TiAl3-type InPd3 (at 7.5 GPa) was studied in GGA-PBEsol (remark: without LO-TO splitting), where its highest zone-center phonon equals 228 cm⁻¹.
Within HSE, triclinic PbAuAsO4 (P-1) (remark: doubtful) is found to have a hole mass (harmonic mean over directions) of 1.699 m_e.
CaCdCu4 (F-43m) was studied in HISS+SOC, where its computed band gap equals 0.00 eV.
Sr5CaO6 (C2/m) was studied in mBEEF, where its formation energy equals -3.01 eV per atom.
chalcopyrite magnesium silicon arsenide (I-42d) (ε_biax = -1.5% in the (001) plane) was studied in SevenNet-l3i5+D3(BJ) (machine-learned potential), where its volume equals 23.0 Å³ per atom.
FrRb2TaO4 (I-42m) (on the lattice of FrK2TaO4) was studied in HSE06+BSE, where its binding energy of the lowest direct exciton equals 0.819 eV and its refractive index at 589 nm with excitons equals 1.780.
Mg3TaPd4 (P4/mmm) (on the lattice of Mg3HfPd4) was studied in TPSS, where its density of states within about 0.2 eV of the Fermi level equals 0.664 states/eV per atom.
monoclinic ruthenium silicide (Ru5Si) (P2/m) was studied in HSE, where its volume equals 13.2 Å³ per atom.
Within WC, hexagonal Ti-Ta-Al compound TiTaAl (P63/mmc) is found to have a density of states within about 0.2 eV of the Fermi level of 0.417 states/eV per atom.
Within HSE, hexagonal mercury aluminum selenide (HgAlSe) (P-6m2) is found to have a computed smallest direct gap of 0.838 eV.
tetragonal La-Mg-Ag compound LaMg2Ag4 (I4/mmm) was studied in r2SCAN+rVV10, where its volume equals 20.5 Å³ per atom.
Sc2TiTe4 (Cmmm) (on the lattice of Sc2HfTe4) was studied in PET-OMat-S (machine-learned potential) (remark: without LO-TO splitting), where its highest zone-center phonon equals 225 cm⁻¹.
tetragonal Zr-Rh-Li compound ZrRh2Li (P4/mmm) was studied in HSE, where its lowest optical phonon at the zone centre (negative if imaginary) equals 129.2 cm⁻¹.
orthorhombic Cs2SiAsP (Ima2) was studied in GGA-PBEsol, where its formation energy equals -0.51 eV per atom.
tetragonal Sc-Cu-Ga compound ScCu2Ga (P4/mmm) was studied in GGA-PBEsol, where its density of states within about 0.2 eV of the Fermi level equals 0.428 states/eV per atom, its mean Fermi velocity equals 5.355 10⁵ m/s, its shear modulus (Hill average) equals 24.98 GPa, its Young's modulus (Hill average) equals 69.47 GPa, its elastic constant C11 equals 122.0 GPa and its elastic constant C12 equals 85.93 GPa.
GaO (Immm) (at 8 GPa) was studied in evGW0@r2SCAN, where its computed band gap equals 4.23 eV.